| crystal | system | theory | calculated band gap [eV] |
|---|---|---|---|
| Mo₃S₄Se₂ | atomically thin sheet | r2SCAN | 1.71 |